Computed values

At the r2SCAN level, MnFe4SiB2 in No. 140 shows a density of 6.90 g/cm³, an energy above competing phases of 30 meV/atom, a cohesive energy of 5.14 eV/atom and a states at Fermi level of 0.49 per eV per atom.
At the r²SCAN+U+rVV10 level, rhombohedral Sb2Te3 shows a density of 6.33 g/cm³ and an energy above competing phases of -36 meV/atom. Experiment gives it a density of 6.44 g/cm³ (298 K).
According to r²SCAN+rVV10, Si2Se in No. 13 has a density of 3.36 g/cm³, an energy above competing phases of 109 meV/atom and a cohesive energy of 4.26 eV/atom.
At the HSE06 level, Ag8Ga7TiO16 in No. 166 shows a density of 7.06 g/cm³ and an energy above competing phases of 60 meV/atom.
At the PBEsol level, Sc5Bi4Te in No. 87 shows a density of 7.64 g/cm³, an energy above competing phases of 5 meV/atom and a states at Fermi level of 0.31 per eV per atom.
At the r²SCAN+U+rVV10 level, Cu2FeO4 in No. 74 shows a density of 5.79 g/cm³ and an energy above competing phases of 110 meV/atom.
According to r2SCAN, Ta4NiAl in No. 125 has a density of 13.76 g/cm³, an energy above competing phases of 57 meV/atom, a cohesive energy of 6.90 eV/atom and a states at Fermi level of 0.66 per eV per atom.
According to r²SCAN+rVV10, NaAg4F5 in No. 139 has a density of 6.51 g/cm³, an energy above competing phases of 32 meV/atom and a cohesive energy of 3.32 eV/atom.
At the r²SCAN+rVV10 level, BaPt in No. 194 shows a density of 9.22 g/cm³, an energy above competing phases of -32 meV/atom, a cohesive energy of 5.00 eV/atom and a states at Fermi level of 0.24 per eV per atom.
According to r2SCAN, CrTa3S6 in No. 182 has a density of 7.44 g/cm³, an energy above competing phases of -28 meV/atom, a cohesive energy of 5.77 eV/atom and a states at Fermi level of 0.17 per eV per atom.
At the rev-vdW-DF2 level, RuW7S16 in No. 38 shows a density of 7.28 g/cm³ and an energy above competing phases of 82 meV/atom.
At the r2SCAN level, Cu2ZnSnSe2S2 in No. 5 shows a density of 5.18 g/cm³, an energy above competing phases of 18 meV/atom and a cohesive energy of 3.45 eV/atom.
According to r²SCAN+rVV10, AlTi3N4 in No. 221 has a density of 5.10 g/cm³, an energy above competing phases of 165 meV/atom, a cohesive energy of 6.48 eV/atom and a states at Fermi level of 0.36 per eV per atom.
At the r2SCAN level, GdHfGe in P4/nmm shows a density of 9.74 g/cm³, an energy above competing phases of 31 meV/atom, a cohesive energy of 5.47 eV/atom and a states at Fermi level of 0.41 per eV per atom.
According to r2SCAN, LiPd6Pb in No. 194 has a density of 11.21 g/cm³, an energy above competing phases of 58 meV/atom, a cohesive energy of 3.87 eV/atom and a states at Fermi level of 0.87 per eV per atom.
According to r2SCAN, orthorhombic Y2TiO5 in Pnma has a density of 4.73 g/cm³, an energy above competing phases of -20 meV/atom and a cohesive energy of 7.12 eV/atom.
According to r²SCAN+rVV10, TlCa2Cl5 in No. 63 has a density of 3.37 g/cm³, an energy above competing phases of 33 meV/atom and a cohesive energy of 4.04 eV/atom.
At the r2SCAN level, Ca2HfO4 in No. 61 shows a density of 5.58 g/cm³, an energy above competing phases of 37 meV/atom and a cohesive energy of 6.63 eV/atom.
At the r2SCAN level, Fe6Ga2Al in No. 12 shows a density of 7.40 g/cm³, an energy above competing phases of 27 meV/atom, a cohesive energy of 4.27 eV/atom and a states at Fermi level of 0.41 per eV per atom.
According to r2SCAN, NdCoGa in Pnma has a density of 7.77 g/cm³, an energy above competing phases of 75 meV/atom and a states at Fermi level of 0.53 per eV per atom.
At the r2SCAN level, LaIr in No. 63 shows a density of 11.46 g/cm³, an energy above competing phases of 61 meV/atom, a cohesive energy of 6.27 eV/atom and a states at Fermi level of 0.20 per eV per atom.
According to r2SCAN, Nb5ZnSb2 in No. 140 has a density of 8.83 g/cm³, an energy above competing phases of 48 meV/atom, a cohesive energy of 5.13 eV/atom and a states at Fermi level of 0.62 per eV per atom.
According to r²SCAN+rVV10, spinel MgGa2O4 in Fd-3m has a density of 5.24 g/cm³, an energy above competing phases of 23 meV/atom and a cohesive energy of 5.16 eV/atom. When MgGa2O4 (Fd-3m) is measured, the density is 5.298 g/cm³ (spinel, X-ray density).
At the PBEsol level, eta-Zr3Zn3O shows a density of 7.50 g/cm³, an energy above competing phases of -18 meV/atom and a states at Fermi level of 0.74 per eV per atom.
At the r2SCAN level, AgAu5Ge in No. 123 shows a density of 15.16 g/cm³, an energy above competing phases of 55 meV/atom, a cohesive energy of 3.39 eV/atom and a states at Fermi level of 0.28 per eV per atom.
According to r²SCAN+D4, Ge3As2Te6 in No. 166 has a density of 6.28 g/cm³ and an energy above competing phases of 43 meV/atom. In experiments on it, the density is 6.29 g/cm³ (trigonal, X-ray density).
According to r²SCAN+rVV10, CdCN2 in No. 166 has a density of 4.86 g/cm³, an energy above competing phases of -27 meV/atom and a cohesive energy of 4.71 eV/atom.
At the r2SCAN level, ErHf3N4 in Pm-3m shows a density of 13.06 g/cm³, an energy above competing phases of 65 meV/atom and a states at Fermi level of 0.25 per eV per atom.
According to r2SCAN, Mn3CoSi4 in No. 146 has a density of 6.07 g/cm³, an energy above competing phases of 44 meV/atom, a cohesive energy of 4.47 eV/atom and a states at Fermi level of 0.37 per eV per atom.
According to r2SCAN, Ni6SnSb in No. 25 has a density of 9.82 g/cm³, an energy above competing phases of 17 meV/atom, a cohesive energy of 4.33 eV/atom and a states at Fermi level of 0.63 per eV per atom.
At the r²SCAN+rVV10 level, Sr4PtO6 in No. 167 shows a density of 6.60 g/cm³, an energy above competing phases of -83 meV/atom and a cohesive energy of 5.37 eV/atom.
According to r2SCAN, Ag16Mg8Ge7O28(CO4) in No. 82 has a density of 5.72 g/cm³, an energy above competing phases of 70 meV/atom and a cohesive energy of 4.32 eV/atom.